DFT results

ZnCd3Se4 [P3m1], (0001) plane strained biaxially by -2.25%
functional: Stillinger-Weber (force field)
total energy per atom referenced to zero strain: 10.58 meV atom⁻¹
average of the two in-plane principal stresses (tension taken as positive): -2.932 GPa

AlGa2As2Sb [I-4m2], (001) biaxial strain, ε∥ = +1%, ε⊥ = 0
functional: PET-MAD-S 1.6 (machine-learned potential)
total energy per atom referenced to zero strain: 2.151 meV atom⁻¹
average of the two in-plane principal stresses (tension taken as positive): 1.363 GPa

NbTaAsP [Pmm2], uniaxial strain ε = +0.8% along [010]
functional: PET-OMAD-S (machine-learned potential)
total energy per atom referenced to zero strain: 0.544 meV atom⁻¹
σ_uniaxial (tensile > 0): 1.376 GPa

ThOs2Si2 [I4/mmm], +1.5% uniaxial strain along [001]
functional: SevenNet-0 (machine-learned potential)
total energy per atom referenced to zero strain: 1.705 meV atom⁻¹
σ_uniaxial (tensile > 0): 2.100 GPa

GaInN2 [Cm], (010) plane strained biaxially by +2.4%
functional: GFN1-xTB (tight binding)
total energy per atom referenced to zero strain: 8.422 meV atom⁻¹
average of the two in-plane principal stresses (tension taken as positive): 3.703 GPa

AlScIn2O6 [Cm], -3% [100] uniaxial strain, lateral dimensions fixed
functional: PBE
total energy per atom referenced to zero strain: 8.118 meV atom⁻¹
σ_uniaxial (tensile > 0): -6.858 GPa

Al2LuScO6 [P-3m1], shear strain of +0.75% between the [0001] and [1-100] directions
functional: PET-OMat-S+D3(BJ) (machine-learned potential)
total energy per atom referenced to zero strain: 0.269 meV atom⁻¹
shear stress component: 1.044 GPa

Heusler TiFe2Sn [Fm-3m], +0.5% biaxial strain in the (001) plane
functional: PBE
total energy per atom referenced to zero strain: 0.710 meV atom⁻¹
average of the two in-plane principal stresses (tension taken as positive): 1.797 GPa

4H-Ge, (0001) plane strained biaxially by +0.75%
functional: GFN1-xTB (tight binding)
total energy per atom referenced to zero strain: 1.185 meV atom⁻¹
average of the two in-plane principal stresses (tension taken as positive): 1.025 GPa

HfTi2SiO8 [Pm], +3% uniaxial strain along [010], other dimensions held
functional: MACE-MPA-0+D3(BJ) (machine-learned potential)
total energy per atom referenced to zero strain: 11.62 meV atom⁻¹
σ_uniaxial (tensile > 0): 11.76 GPa

LiH [Fm-3m], (001) plane strained biaxially by +2%
functional: PBEsol
total energy per atom referenced to zero strain: 1.831 meV atom⁻¹
average of the two in-plane principal stresses (tension taken as positive): 1.774 GPa

MoGeSi [I4mm], (001) plane strained biaxially by -1.5%
functional: PET-OMAD-S (machine-learned potential)
total energy per atom referenced to zero strain: 8.359 meV atom⁻¹
average of the two in-plane principal stresses (tension taken as positive): -6.498 GPa

PdSr2O3 [Immm], (100) plane strained biaxially by -0.75%
functional: MACE-MPA-0 (machine-learned potential)
total energy per atom referenced to zero strain: 1.387 meV atom⁻¹
average of the two in-plane principal stresses (tension taken as positive): -1.913 GPa

clinoenstatite (MgSiO3) [P2_1/c], uniaxial strain ε = +1.2% along [100]
functional: PET-OMat-S (machine-learned potential)
total energy per atom referenced to zero strain: 0.840 meV atom⁻¹
σ_uniaxial (tensile > 0): 2.110 GPa

SrAgBi [P63/mmc], +2.25% shear strain between [11-20] and [0001]
functional: LDA
total energy per atom referenced to zero strain: 1.175 meV atom⁻¹
shear stress component: 0.599 GPa

Ti2ZrHfO8 [I-4], (001) biaxial strain, ε∥ = +1.5%, ε⊥ = 0
functional: MACE-MPA-0 (machine-learned potential)
total energy per atom referenced to zero strain: 7.947 meV atom⁻¹
average of the two in-plane principal stresses (tension taken as positive): 7.481 GPa

ZnHgS2 [P3m1], uniaxial strain ε = +1.5% along [11-20]
functional: SevenNet-l3i5 (machine-learned potential)
total energy per atom referenced to zero strain: 0.765 meV atom⁻¹
σ_uniaxial (tensile > 0): 0.694 GPa

cubic perovskite KMgF3 [Pm-3m], +1% biaxial strain in the (110) plane
functional: SevenNet-l3i5+D3(BJ) (machine-learned potential)
total energy per atom referenced to zero strain: 1.163 meV atom⁻¹
average of the two in-plane principal stresses (tension taken as positive): 1.415 GPa

MgZn3S4 [Pm], +2.4% uniaxial strain along [010]
functional: PBEsol
total energy per atom referenced to zero strain: 2.662 meV atom⁻¹
σ_uniaxial (tensile > 0): 1.847 GPa

MnCsI3 [P6_3/mmc], shear strain of +2.4% between the [1-100] and [0001] directions
functional: MACE-MPA-0 (machine-learned potential)
total energy per atom referenced to zero strain: 0.119 meV atom⁻¹
shear stress component: 0.040 GPa

Sc2YN3 [P-3m1], uniaxial strain ε = +1% along [0001]
functional: PET-OMat-S+D3(BJ) (machine-learned potential)
total energy per atom referenced to zero strain: 1.302 meV atom⁻¹
σ_uniaxial (tensile > 0): 3.477 GPa

SrPbTi2O6 [I4mm], -1.5% uniaxial strain along [001]
functional: MACE-MPA-0 (machine-learned potential)
total energy per atom referenced to zero strain: 0.564 meV atom⁻¹
σ_uniaxial (tensile > 0): -1.043 GPa

WCoP [Pnma], (001) biaxial strain, ε∥ = +2.4%, ε⊥ = 0
functional: PET-OMat-S (machine-learned potential)
total energy per atom referenced to zero strain: 23.05 meV atom⁻¹
average of the two in-plane principal stresses (tension taken as positive): 11.92 GPa

Cd6S2Se3Te [P31m], uniaxial strain ε = +1.2% along [0001]
functional: PBEsol
total energy per atom referenced to zero strain: 0.645 meV atom⁻¹
σ_uniaxial (tensile > 0): 0.733 GPa

NbTaP2 [Imm2], uniaxial strain ε = +3% along [010]
functional: LDA
total energy per atom referenced to zero strain: 10.44 meV atom⁻¹
σ_uniaxial (tensile > 0): 7.310 GPa

hexagonal InN, (0001) biaxial strain, ε∥ = -2.25%, ε⊥ = 0
functional: GFN1-xTB (tight binding)
total energy per atom referenced to zero strain: 10.10 meV atom⁻¹
average of the two in-plane principal stresses (tension taken as positive): -4.359 GPa

Cu [Fm-3m], uniaxial strain ε = +1.6% along [111]
functional: CHGNet 0.3.0 (machine-learned potential)
total energy per atom referenced to zero strain: 1.391 meV atom⁻¹
σ_uniaxial (tensile > 0): 2.302 GPa

Zr3Si3N8 [R-3m], +1.5% uniaxial strain along [11-20]
functional: PBEsol
total energy per atom referenced to zero strain: 1.495 meV atom⁻¹
σ_uniaxial (tensile > 0): 2.927 GPa

Mg4Cd3S4Se3 [R3m], (11-20) biaxial strain, ε∥ = +2.4%, ε⊥ = 0
functional: PBEsol
total energy per atom referenced to zero strain: 10.02 meV atom⁻¹
average of the two in-plane principal stresses (tension taken as positive): 2.708 GPa

Al4P3As [Cm], (001) plane strained biaxially by +2.4%
functional: MACE-MPA-0 (machine-learned potential)
total energy per atom referenced to zero strain: 10.62 meV atom⁻¹
average of the two in-plane principal stresses (tension taken as positive): 3.282 GPa

V4HfC3 [P6_3/mmc], uniaxial strain ε = -2% along [0001]
functional: GFN1-xTB (tight binding)
remark: doubtful: it relaxed to a cell whose proportions differ from the given one's by over 8%
total energy per atom referenced to zero strain: 2.374 meV atom⁻¹
σ_uniaxial (tensile > 0): -3.930 GPa

rock-salt CaS [Fm-3m], (111) plane strained biaxially by -1.2%
functional: PBE
total energy per atom referenced to zero strain: 2.442 meV atom⁻¹
average of the two in-plane principal stresses (tension taken as positive): -1.410 GPa